Calculated properties

indium gallium aluminum nitride (InGa3Al2N6) (Pmm2) by MACE-MPA-0 (machine-learned potential) => formation energy -0.72 eV/atom
Fe6Co intermetallic (I4/mmm) by PBEsol+DMFT => largest lasting moment of a d shell in the paramagnet 2.000 μB, largest instantaneous moment of a d shell 2.447 μB
platinum niobium selenide (PtNb2Se6) (C2/m), neutral O(i) defect, 27-atom cell, from the pure elements by rMS-RPBEl (remark: doubtful: it includes the strain energy of another functional's geometry) => formation energy -0.08 eV
Au2ZnAl2 intermetallic (Pmmn) by optB88-vdW => density of states within about 0.2 eV of the Fermi level 0.230 states/eV per atom
TlF3 (Pnma) by DFT (PBEsol) => formation energy -1.80 eV/atom; vs measured: formation enthalpy = -573 kJ/mol (orthorhombic)
Ag2Cu3 intermetallic (R-3m), (0001) surface plane, 10.7 Å film by EAM (force field) => surface energy 0.89 J/m2
niobium boride (Nb2B3) (Cmcm), (001) surface plane, 6.2 Å film by vdW-DF-C09 => density of states within about 0.2 eV of the Fermi level 0.386 states/eV per atom
Zr6RhBi2 intermetallic (P-62m), Pb(Bi) defect, 1 in 6 by DFT-LDA => density of states within about 0.4 eV of the Fermi level 0.946 states/eV per atom
LaGa4Al intermetallic (Cmcm) by SevenNet-0 (machine-learned potential) => shear modulus (Hill average) 13.83 GPa, Young's modulus (Hill average) 38.50 GPa, Poisson's ratio (Hill average) 0.392, longitudinal speed of sound in a polycrystal 3.592 km/s, transverse speed of sound in a polycrystal 1.514 km/s, elastic Debye temperature 186.5 K
AuIn8 intermetallic (I4/mmm), (100) surface plane, 9.8 Å film by r2SCAN meta-GGA => surface energy 0.34 J/m2
cesium rhenium chloride (CsReCl6) (R-3), (11-20) surface plane, 4.7 Å film by r2SCAN meta-GGA => surface energy 0.06 J/m2
Pb3SnTeSSe2 (C2/m) by DFT-LDA (remark: doubtful: it includes the strain energy of another functional's geometry) => formation energy -0.51 eV/atom